Crystal & Space group & System & Functional & Remark & E$_{f}$ [eV] \\
\hline
Y6Si2PTe3 & C2/m & neutral Si vacancy, 36-atom cell, from the pure elements & HSE06 & doubtful: it includes the strain energy of another functional's geometry & 2.5 \\
Al$_{4}$PdRu$_{3}$ & Pmmm, no. 47 & neutral Pd on the Al site (Pd$_{\mathrm{Al}}$) (next to 6 Al, 2 Pd and 6 Ru), relative to the pure elements, supercell of 32 atoms & TM & doubtful: it includes the strain energy of another functional's geometry & 2.3 \\
Ga$_{3}$In$_{2}$As$_{4}$Sb & Cm, no. 8 & neutral Cu interstitial defect (Cu$_{\mathrm{i}}$), relative to the pure elements, supercell of 30 atoms & SevenNet-0 (machine-learned potential) & - & 1.0 \\
Ti$_{6}$CN & P-31c, no. 163 & neutral N vacancy (V$_{\mathrm{N}}$), relative to the pure elements, supercell of 48 atoms & HSE06 & doubtful: it includes the strain energy of another functional's geometry & 4.4 \\
TiNbC & R3m & neutral Ti vacancy (site 2 of 2), 24-atom cell, from the pure elements & GGA-PBEsol & - & 4.7 \\
SnIn$_{2}$Br$_{2}$I$_{2}$ & P-1, no. 2 & neutral Br on the I site (Br$_{\mathrm{I}}$), relative to the pure elements, supercell of 35 atoms & HSE06 & doubtful: it includes the strain energy of another functional's geometry & -0.4 \\
Ag$_{5}$PdBa$_{6}$ & C2/m, no. 12 & neutral Ag vacancy (V$_{\mathrm{Ag}}$) (next to 4 Ag, 8 Ba and 2 Pd), relative to the pure elements, supercell of 36 atoms & GGA-PBEsol & - & 0.4 \\
Ta$_{2}$Ba$_{3}$LiO$_{9}$ & P-3m1, no. 164 & neutral O vacancy (V$_{\mathrm{O}}$) (next to 1 Li and 1 Ta), relative to the pure elements, supercell of 30 atoms & rMS-RPBEl & doubtful: it includes the strain energy of another functional's geometry & -0.6 \\
Zn$_{7}$CdS$_{6}$Te$_{2}$ & P3m1, no. 156 & neutral interstitial Zn (Zn$_{\mathrm{i}}$), relative to the pure elements, supercell of 48 atoms & vdW-DF2 & doubtful: it includes the strain energy of another functional's geometry & 2.8 \\
cubic double perovskite TaGaSr$_{2}$O$_{6}$ & - & neutral O vacancy (V$_{\mathrm{O}}$), relative to the pure elements, supercell of 40 atoms & r2SCAN+D3(BJ) & - & 6.0 \\
CaSrRb$_{2}$As$_{2}$ & P-4m2, no. 115 & neutral Rb on the Sr site (Rb$_{\mathrm{Sr}}$), relative to the pure elements, supercell of 24 atoms & HSE06 & doubtful: it includes the strain energy of another functional's geometry & 3.1 \\
YLaBa$_{2}$Se$_{4}$ & P2/m, no. 10 & neutral Ba vacancy (V$_{\mathrm{Ba}}$) (site 2 of 2), relative to the pure elements, supercell of 32 atoms & N12 & doubtful: it includes the strain energy of another functional's geometry & 1.7 \\
InAl3AsSb3 & Amm2 & neutral Al vacancy (next to 1 As and 3 Sb), 32-atom cell, from the pure elements & PET-MAD-S 1.6 (machine-learned potential) & - & 3.0 \\
Hg$_{2}$Cd$_{3}$Te$_{5}$ & Cm, no. 8 & neutral Hg vacancy (V$_{\mathrm{Hg}}$) (site 1 of 2), relative to the pure elements, supercell of 30 atoms & r2SCAN+D4 & doubtful: it includes the strain energy of another functional's geometry & 1.9 \\
HgCd$_{2}$Mg$_{3}$Te$_{6}$ & Cm, no. 8 & neutral Hg on the Te site (Hg$_{\mathrm{Te}}$) (site 5 of 6), relative to the pure elements, supercell of 36 atoms & HSE06 & doubtful: it includes the strain energy of another functional's geometry & 2.5 \\
Al$_{3}$NiCo$_{2}$ & P4/mmm, no. 123 & neutral N interstitial defect (N$_{\mathrm{i}}$), relative to the pure elements, supercell of 24 atoms & vdW-DF-cx & doubtful: it includes the strain energy of another functional's geometry & 1.4 \\